Relaxed structures from a DFT study of an N vacancy near the interface of Si3N4 on the polar faces of GaN

They can include metastable forms and reference structures, such as a clean host or a free molecule. Learned potentials proposed many of the starting structures, and made any amorphous part.

A reaction's end (Ga75H23N145Si50, charge +1), relaxed in r2SCAN:
293
Lattice="11.4786 0 0 -0.4415 11.4701 0 -0.2932 -0.2245 23.9293" pbc="T T T"
H 7.193 10.298 0.04
N 10.16 1.21 0.457
N 0.026 6.598 0.549
N 9.177 4.38 0.694
N 1.685 0.414 0.841
N 6.99 1.944 0.797
N 0.761 3.541 0.841
N 6.123 4.962 0.771
N 2.162 8.838 0.835
N 10.536 9.614 0.783
N 4.303 11.073 0.811
N 3.839 2.696 0.851
N 3.051 5.758 0.859
N 8.297 7.336 0.926
N 5.258 8.06 0.9
N 7.41 10.388 1.022
Ga 8.734 2.479 1.262
Ga 10.128 7.819 1.347
Ga 9.228 10.95 1.318
Ga 0.401 1.657 1.369
Ga 5.691 3.152 1.418
Ga 10.947 4.85 1.424
Ga 4.742 6.245 1.418
Ga 1.777 7.01 1.366
Ga 0.836 10.165 1.386
Ga 6.528 0.26 1.473
Ga 3.366 0.884 1.468
Ga 2.579 4.07 1.469
Ga 7.841 5.544 1.461
Ga 3.909 9.315 1.504
Ga 6.993 8.595 1.562
N 0.348 1.727 3.341
N 8.786 2.492 3.274
N 10.958 4.817 3.341
N 1.681 7.075 3.349
N 10.096 7.832 3.308
N 9.211 10.924 3.296
N 6.524 0.186 3.417
N 3.463 0.936 3.414
N 5.646 3.248 3.373
N 2.56 3.991 3.409
N 7.865 5.537 3.379
N 4.803 6.304 3.385
N 3.899 9.35 3.42
N 0.805 10.111 3.36
N 6.993 8.599 3.465
Ga 1.67 0.436 3.989
Ga 10.082 1.223 3.988
Ga 7.004 1.987 3.966
Ga 3.891 2.724 4.028
Ga 0.792 3.498 3.996
Ga 9.2 4.257 3.98
Ga 6.093 5.02 4.018
Ga 3.013 5.796 3.982
Ga -0.063 6.589 4.014
Ga 8.342 7.322 4.014
Ga 2.109 8.847 4.018
Ga 10.52 9.632 3.97
Ga 7.449 10.412 4.006
Ga 5.22 8.07 4.056
Ga 4.332 11.144 4.059
N 6.994 1.983 5.934
N 9.2 4.271 5.93
N 3.007 5.801 5.946
N 10.513 9.638 5.93
N 1.672 0.45 5.962
N 10.079 1.217 5.951
N 3.887 2.738 5.98
N 0.792 3.506 5.951
N 6.102 5.03 5.959
N -0.083 6.575 5.961
N 8.329 7.336 5.954
N 5.214 8.088 5.989
N 2.113 8.866 5.966
N 7.443 10.405 5.957
N 4.328 11.152 6.003
Ga 6.55 0.202 6.585
Ga 3.43 0.96 6.61
Ga 0.363 1.728 6.612
Ga 8.753 2.49 6.576
Ga 5.66 3.244 6.581
Ga 2.558 4.022 6.589
Ga 10.961 4.783 6.587
Ga 7.87 5.548 6.562
Ga 4.769 6.294 6.593
Ga 1.693 7.078 6.588
Ga 10.085 7.871 6.596
Ga 6.991 8.615 6.57
Ga 3.878 9.358 6.599
Ga 0.791 10.14 6.607
Ga 9.205 10.905 6.602
N 6.537 0.193 8.55
N 8.747 2.502 8.525
N 5.651 3.247 8.535
N 10.967 4.788 8.542
N 7.861 5.567 8.502
N 4.77 6.291 8.54
N 1.692 7.085 8.532
N 10.082 7.904 8.547
N 6.979 8.623 8.514
N 3.872 9.348 8.541
N 3.425 0.965 8.578
N 0.369 1.733 8.588
N 2.553 4.025 8.55
N 0.793 10.142 8.58
N 9.204 10.912 8.564
Ga 9.181 4.302 9.132
Ga -0.084 6.599 9.128
Ga 8.312 7.353 9.127
Ga 5.22 8.081 9.133
Ga 4.311 11.129 9.126
Ga 1.667 0.436 9.243
Ga 10.066 1.234 9.184
Ga 6.984 1.988 9.154
Ga 3.88 2.766 9.173
Ga 0.81 3.52 9.234
Ga 6.111 5.03 9.153
Ga 2.997 5.806 9.188
Ga 2.111 8.856 9.208
Ga 7.436 10.389 9.166
Ga 10.524 9.673 9.276
N -0.106 6.636 11.046
N 8.31 7.382 11.048
N 10.048 1.26 11.124
N 6.981 1.978 11.113
N 3.875 2.768 11.149
N 9.161 4.343 11.062
N 6.113 5.007 11.109
N 2.991 5.812 11.134
N 5.228 8.059 11.071
N 7.426 10.393 11.136
N 4.27 11.087 11.082
N 0.805 3.538 11.237
N 2.117 8.834 11.164
N 1.681 0.421 11.255
N 10.533 9.741 11.312
Ga 6.488 0.171 11.627
Ga 3.461 0.962 11.622
Ga 8.752 2.567 11.706
Ga 5.663 3.235 11.73
Ga 10.922 4.873 11.652
Ga 7.843 5.634 11.738
Ga 4.776 6.275 11.719
Ga 10.054 7.901 11.743
Ga 6.973 8.598 11.716
Ga 3.901 9.274 11.732
Ga 0.325 1.728 11.847
Ga 1.631 7.044 11.778
Ga 9.122 11.013 11.846
Ga 2.576 4.073 11.909
Ga 0.894 10.087 12.011
H 3.819 1.177 13.415
H 0.206 1.518 13.384
N 6.142 0.095 13.465
N 8.88 2.937 13.575
N 10.725 5.193 13.582
N 4.996 6.144 13.629
N 9.943 7.826 13.644
N 6.939 8.334 13.624
N 8.027 5.79 13.668
N 1.334 7.087 13.685
N 4.006 8.699 13.706
N 5.526 3.099 13.786
N 2.954 4.292 13.776
N 9.036 0.027 13.864
N 1.521 9.775 13.944
H -0.073 4.534 13.993
H 6.506 3.214 14.069
Si 9.09 4.57 14.103
H 4.152 9.618 14.145
Si 8.346 7.444 14.191
Si 5.437 7.673 14.231
Si 5.151 1.272 14.251
Si 4.568 4.652 14.319
Si -0.274 6.826 14.255
H 0.436 2.662 14.422
Si 2.332 8.276 14.419
H 9.284 10.958 14.435
Si 6.965 11.203 14.53
Si 8.887 1.699 14.743
N 0.54 3.413 15.111
Si 2.152 3.924 15.229
Si 0.877 10.512 15.28
N 7.348 1.337 15.41
N 1.529 0.724 15.507
N 10.659 10.601 15.717
N 4.699 0.573 15.79
N 3.299 2.71 15.781
N 9.193 4.298 15.768
N 10.154 1.817 15.911
N 5.588 7.855 15.946
N 8.4 7.903 15.895
N -0.409 6.78 16.014
N 6.726 10.392 15.984
N 4.759 4.747 16.056
N 2.755 7.967 16.067
Si 3.022 1.141 16.239
Si 10.629 3.45 16.165
Si -0.082 0.757 16.303
H 9.055 5.086 16.388
N 1.978 5.222 16.415
Si 6.976 8.755 16.455
Si 6.449 0.554 16.684
Si 4.527 3.227 16.864
Si 9.767 7.588 16.901
N 1.284 9.92 16.923
Si 4.245 7.915 16.995
Si 0.51 5.741 17.149
Si 3.496 5.29 17.198
Si -0.362 10.156 17.336
N 5.764 2.161 17.572
N 11.089 4.189 17.606
Si 2.42 8.919 17.631
H 6.581 2.769 17.709
H 3.869 10.462 17.675
H 6.812 6.046 17.82
N 2.64 1.297 17.903
N -0.114 0.287 18.03
N 10.291 8.888 17.983
H 3.665 11.088 18.041
N 9.398 6.41 18.082
N 4.102 6.562 18.102
N 3.579 3.877 18.154
N 7.033 8.84 18.168
N 7.108 0.301 18.324
H 2.14 0.524 18.318
N 0.625 6.724 18.59
Si 7.927 5.976 18.779
H 8.705 2.085 18.861
Si 2.715 2.655 18.933
Si 7.43 10.364 18.947
Si 10.07 3.857 19.041
N 9.676 2.18 19.139
Si 5.969 1.197 19.31
N 8.342 4.399 19.318
Si 10.398 0.657 19.448
Si 10.576 6.48 19.361
N 2.058 8.785 19.417
N 9.03 10.638 19.569
Si 6.507 8.124 19.708
Si 10.14 9.259 19.699
Si 4.273 6.241 19.827
N 5.051 -0.124 20.035
N 1.347 2.978 19.962
Si 1.595 7.209 20.004
N 3.871 2.219 20.109
N 10.943 4.942 20.064
N 5.429 4.88 20.177
N 7.501 6.848 20.229
N 2.569 5.799 20.283
N 9.92 7.72 20.335
N 4.893 7.908 20.256
N 6.417 2.497 20.359
N 6.67 9.732 20.361
N 2.171 0.27 20.511
Si 7.116 4.068 20.46
Si 1.135 4.599 20.615
Si 1.716 10.013 20.639
N -0.024 9.847 20.694
Si 3.799 0.675 20.836
Si 4.892 3.347 20.763
Si 4.806 9.671 20.873
Si 1.158 1.556 21.065
N 11.018 0.907 21.161
H -0.387 10.675 21.184
Si 8.706 7.328 21.479
N 0.713 7.315 21.605
H 0.189 8.191 21.57
N 3.159 9.85 21.715
Si 7.289 10.05 21.96
N 8.377 0.248 22.174
N 7.358 4.297 22.188
N 0.772 4.781 22.32
N 8.226 8.694 22.343
N 4.512 3.609 22.414
N 9.548 5.978 22.364
N 4.098 0.908 22.501
Si 9.817 1.228 22.523
N 1.691 2.266 22.545
N 10.118 3 22.53
N 5.55 10.09 22.459
H 7.596 0.763 22.602
H 5.473 6.097 22.567
Si -0.165 6.188 22.665
Si 8.969 4.362 22.853
Si 5.775 4.705 22.957
Si 4.069 10.797 23.002
Si 3.433 2.376 23.065
Si 0.383 3.312 23.05
H 1.931 8.61 23.742
H 10.172 9.373 23.691
H 7.951 7.275 23.845
H 5.001 7.894 23.81

A reaction's end (Ga75H23N145Si50, charge +1), relaxed in r2SCAN:
293
Lattice="11.4786 0 0 -0.4415 11.4701 0 -0.2932 -0.2245 23.9293" pbc="T T T"
H 7.23 10.291 0.036
N 10.165 1.214 0.458
N 0.035 6.608 0.544
N 9.185 4.384 0.695
N 1.69 0.418 0.843
N 6.997 1.948 0.796
N 3.846 2.693 0.843
N 0.768 3.547 0.84
N 6.13 4.963 0.77
N 2.169 8.842 0.834
N 10.542 9.62 0.784
N 4.305 11.075 0.797
N 3.06 5.761 0.86
N 8.305 7.34 0.929
N 5.267 8.064 0.899
N 7.419 10.39 1.022
Ga 8.74 2.483 1.263
Ga 10.136 7.824 1.348
Ga 9.236 10.955 1.323
Ga 0.408 1.663 1.369
Ga 5.696 3.154 1.416
Ga 10.955 4.858 1.422
Ga 4.751 6.249 1.418
Ga 1.786 7.014 1.365
Ga 0.843 10.168 1.388
Ga 6.532 0.261 1.462
Ga 3.372 0.885 1.467
Ga 2.589 4.072 1.465
Ga 7.848 5.547 1.462
Ga 3.917 9.319 1.502
Ga 7.001 8.598 1.565
N 0.358 1.735 3.342
N 8.796 2.499 3.274
N 10.969 4.826 3.34
N 1.693 7.082 3.35
N 10.107 7.839 3.31
N 9.222 10.93 3.3
N 6.534 0.191 3.411
N 3.473 0.942 3.413
N 5.655 3.254 3.373
N 2.571 3.997 3.408
N 7.875 5.544 3.381
N 4.814 6.311 3.385
N 3.909 9.357 3.418
N 0.815 10.117 3.363
N 7.003 8.605 3.467
Ga 1.68 0.443 3.99
Ga 10.092 1.231 3.99
Ga 7.014 1.992 3.963
Ga 3.9 2.731 4.029
Ga 0.803 3.506 3.998
Ga 9.212 4.265 3.982
Ga 6.103 5.027 4.02
Ga 3.024 5.802 3.983
Ga -0.051 6.597 4.016
Ga 8.354 7.329 4.017
Ga 2.12 8.854 4.02
Ga 10.531 9.638 3.974
Ga 7.458 10.42 4.007
Ga 5.23 8.076 4.059
Ga 4.343 11.15 4.058
N 7.007 1.993 5.932
N 9.215 4.282 5.934
N 3.02 5.81 5.948
N 10.526 9.647 5.935
N 1.684 0.459 5.964
N 10.091 1.227 5.952
N 3.899 2.748 5.982
N 0.806 3.518 5.955
N 6.114 5.039 5.962
N -0.068 6.586 5.964
N 8.344 7.346 5.959
N 5.226 8.096 5.992
N 2.127 8.875 5.969
N 7.455 10.415 5.959
N 4.341 11.161 6.003
Ga 6.563 0.212 6.586
Ga 3.443 0.969 6.61
Ga 0.375 1.739 6.613
Ga 8.765 2.501 6.577
Ga 5.673 3.253 6.582
Ga 2.571 4.033 6.595
Ga 10.976 4.796 6.594
Ga 7.884 5.558 6.564
Ga 4.781 6.304 6.599
Ga 1.708 7.088 6.594
Ga 10.101 7.88 6.603
Ga 7.004 8.625 6.573
Ga 3.891 9.368 6.603
Ga 0.805 10.149 6.613
Ga 9.218 10.915 6.603
N 8.761 2.516 8.528
N 5.666 3.257 8.536
N 7.878 5.579 8.505
N 4.782 6.302 8.549
N 1.711 7.099 8.539
N 6.995 8.634 8.518
N 3.887 9.359 8.546
N 6.551 0.206 8.551
N 3.441 0.979 8.578
N 0.383 1.747 8.588
N 2.57 4.04 8.558
N 10.987 4.808 8.551
N 10.106 7.914 8.556
N 0.811 10.152 8.588
N 9.218 10.925 8.566
Ga 9.2 4.316 9.133
Ga 8.333 7.366 9.127
Ga 5.234 8.093 9.139
Ga 4.324 11.141 9.129
Ga 1.683 0.451 9.242
Ga 10.081 1.247 9.186
Ga 6.998 1.999 9.158
Ga 3.895 2.778 9.177
Ga 0.825 3.533 9.238
Ga 6.126 5.039 9.153
Ga 3.009 5.821 9.204
Ga -0.056 6.617 9.153
Ga 2.129 8.866 9.222
Ga 7.45 10.404 9.167
Ga 10.539 9.688 9.282
N 8.339 7.399 11.046
N 10.063 1.278 11.126
N 6.997 1.99 11.12
N 9.187 4.361 11.062
N 6.133 5.014 11.109
N -0.06 6.66 11.08
N 5.243 8.07 11.08
N 7.437 10.41 11.134
N 4.282 11.101 11.084
N 1.696 0.441 11.249
N 3.891 2.78 11.155
N 0.821 3.551 11.241
N 3.002 5.828 11.156
N 2.14 8.846 11.182
N 10.547 9.763 11.316
Ga 6.498 0.184 11.636
Ga 3.475 0.975 11.63
Ga 8.768 2.586 11.707
Ga 5.679 3.244 11.74
Ga 10.947 4.892 11.661
Ga 7.865 5.649 11.726
Ga 4.794 6.281 11.718
Ga 6.995 8.612 11.705
Ga 3.922 9.291 11.749
Ga 0.34 1.741 11.848
Ga 10.083 7.921 11.752
Ga 2.589 4.081 11.913
Ga 1.671 7.071 11.852
Ga 9.129 11.035 11.854
Ga 0.913 10.11 12.003
H 3.813 1.177 13.434
H 0.233 1.528 13.389
N 6.122 0.08 13.47
N 8.878 2.968 13.575
N 10.762 5.219 13.59
N 8.055 5.813 13.646
N 5.008 6.138 13.625
N 6.966 8.344 13.607
N 9.984 7.847 13.654
N 4.04 8.725 13.744
N 9.013 0.066 13.842
N 5.524 3.096 13.798
N 2.955 4.293 13.784
N 1.405 7.146 13.801
N 1.515 9.839 13.93
H -0.047 4.551 14.003
H 6.502 3.212 14.087
Si 9.11 4.598 14.098
Si 8.377 7.457 14.174
Si 5.479 7.658 14.22
H 4.251 9.643 14.163
Si 5.145 1.259 14.273
Si 4.57 4.65 14.322
Si -0.237 6.851 14.29
H 0.432 2.678 14.431
H 9.286 11.029 14.449
Si 2.377 8.4 14.503
Si 6.965 11.2 14.521
Si 8.864 1.722 14.735
N 0.542 3.42 15.128
Si 2.156 3.928 15.239
Si 0.71 10.493 15.228
N 7.326 1.333 15.405
N 1.5 0.666 15.57
N 10.476 10.715 15.605
N 4.69 0.545 15.817
N 3.277 2.682 15.788
N 9.189 4.339 15.764
N 10.121 1.869 15.915
N 5.668 7.77 15.921
N 8.416 7.882 15.876
N -0.429 6.754 16.032
N 6.729 10.373 15.969
N 4.74 4.734 16.06
Si 10.616 3.484 16.167
N 2.901 8.27 16.225
Si -0.119 0.801 16.304
Si 3.006 1.107 16.266
H 9.042 5.125 16.384
N 1.984 5.266 16.406
Si 7.007 8.738 16.447
Si 6.437 0.532 16.678
N 0.881 9.647 16.739
Si 4.502 3.214 16.869
Si 9.734 7.537 16.912
Si 4.385 7.898 17.011
Si 3.491 5.297 17.208
Si 0.503 5.747 17.157
Si 10.833 10.142 17.214
N 5.747 2.155 17.575
N -0.383 4.189 17.616
Si 2.25 9.236 17.588
H 6.562 2.768 17.706
H 3.069 10.45 17.731
H 6.796 6.024 17.838
N 2.615 1.307 17.918
H 4.58 9.057 17.895
N -0.204 0.249 17.989
N 10.085 8.89 17.968
N 9.381 6.367 18.097
N 4.095 6.583 18.098
N 3.557 3.883 18.154
N 7.075 8.817 18.166
N 7.107 0.289 18.307
H 2.195 0.518 18.387
N 0.582 6.742 18.587
H 8.744 2.076 18.758
Si 7.909 5.951 18.799
Si 2.695 2.666 18.94
Si 7.427 10.352 18.936
Si 10.069 3.853 19.05
N 9.674 2.177 19.153
Si 5.951 1.183 19.278
N 8.334 4.375 19.328
N 2.076 8.806 19.342
Si 10.555 6.47 19.376
Si 10.381 0.647 19.453
N 9.007 10.642 19.602
Si 6.514 8.117 19.707
Si 10.105 9.255 19.686
Si 4.277 6.24 19.828
N 5.004 -0.144 19.956
N 1.33 2.986 19.968
Si 1.588 7.225 19.95
N 3.847 2.224 20.112
N 10.934 4.938 20.076
N 5.424 4.867 20.169
N 2.559 5.812 20.249
N 7.495 6.837 20.242
N 9.91 7.719 20.339
N 4.899 7.894 20.262
N 6.652 9.733 20.346
N 6.397 2.469 20.354
N 2.153 0.273 20.501
Si 7.116 4.028 20.465
Si 1.129 4.61 20.616
N -0.024 9.839 20.64
Si 1.715 10.014 20.598
Si 3.787 0.667 20.808
Si 4.884 3.338 20.76
Si 4.793 9.668 20.846
Si 1.149 1.558 21.067
H -0.382 10.66 21.145
N 11.014 0.901 21.161
Si 8.697 7.328 21.483
H 0.183 8.193 21.54
N 0.718 7.324 21.575
N 3.148 9.847 21.684
Si 7.276 10.056 21.946
N 8.37 0.251 22.181
N 7.362 4.275 22.189
N 0.78 4.791 22.322
N 8.21 8.699 22.336
N 4.515 3.604 22.413
N 9.55 5.982 22.367
N 5.536 10.097 22.434
N 4.096 0.902 22.475
Si 9.816 1.228 22.523
N 1.69 2.266 22.544
N 10.125 3.002 22.53
H 7.592 0.766 22.615
H 5.486 6.089 22.56
Si -0.157 6.2 22.656
Si 8.975 4.362 22.852
Si 0.388 3.318 23.05
Si 5.781 4.697 22.956
Si 4.06 10.794 22.984
Si 3.435 2.369 23.055
H 1.934 8.615 23.742
H 10.181 9.381 23.692
H 7.956 7.279 23.848
H 5.012 7.897 23.809
